Calculated properties

formula, symmetry, system, theory, result
NiSb2O4, P42/mbc, -, "r2SCAN, with HSE06's ε∞", ε_s 10
VWNi6, Pmm2, -, DFT (r2SCAN), crystal density 10.86 g/cm^3; E_compound − E_competing phases 1 meV/atom; cohesive energy per atom 5.20 eV atom⁻¹; DOS at the Fermi level 0.65 per eV per atom
CuCd2GaTe4, I-42m, -, r2SCAN's bands fitted to HSE06's (with spin-orbit coupling), E_g of the adopted band structure in HSE06 with spin-orbit interaction 1.26 eV
post-perovskite CaPtO3, -, -, DFT (r2SCAN), ΔE_f -1.8 eV atom⁻¹
Sc2IrIn, P4/mmm, -, "Eliashberg theory (on r2SCAN's linear response, with PBEsol's spin-orbit correction)", "Sommerfeld coefficient γ (r2SCAN, SOC-corrected where applicable) 6.38 mJ/(mol K²); r2SCAN superconducting critical temperature from the anisotropic Eliashberg equations with any spin–orbit coupling (SOC) correction applied 0.4 K; electron-phonon coupling strength from r²SCAN with any correction for spin-orbit interaction 0.38; r2SCAN-based isotropic Migdal–Eliashberg critical temperature corrected for spin-orbit interaction where applicable 0.0 K; λ⟨ω²⟩ 121 meV²; ω_log (r2SCAN, with any SOC correction) 11.9 meV"
Sr4Zn, Cmcm, -, DFT (r2SCAN), crystal density 2.93 g/cm^3; cohesive energy per atom 1.81 eV atom⁻¹; DOS at the Fermi level 0.63 per eV per atom
Zr3Co3Ga, Cmcm, -, PBEsol with the coupling to phonons, Sommerfeld coefficient 17.70 mJ/(mol K²)
zinc-blende MnTe, -, -, DFT (r2SCAN), magnetic moment per atom 0.0 μ_B/atom
Zn2InPN4, Pmn21, -, r2SCAN's bands fitted to HSE06's (with spin-orbit coupling), E_g of the adopted band structure in HSE06 with spin-orbit interaction 2.82 eV
YCuSi2, Cmcm, (111) surface, DFT (r2SCAN), vacuum work function 3.8 eV
Mg2W3O8, P6_3mc, -, r2SCAN+U, average volume per atom 11 Å³/atom
Pr2CuFeO6, P2_1/c, -, r2SCAN+U, G 80 GPa; Young modulus 208 GPa